Calculated properties

| Crystal | Space group | Functional | Heat of formation [eV per atom] |
|---|---|---|---|
| Li5B6C6 | P-31m, #162 | PBE | -0.3 |
| Mn2CsSb2 | P-3m1, #164 | r2SCAN | -0.4 |
| barium monoferrite | P-31m, #162 | PBE | -1.9 |
| ZrMgLiF6 | P312, #149 | r2SCAN | -3.6 |